Li2MnSnS4 (Pc): calculated and measured properties

Density. Calculations give 2.93 g/cm³ with PBE and 2.96 g/cm³ with r²SCAN. Measurements give 2.981 g/cm³ (β, monoclinic, calculated from X-ray cell).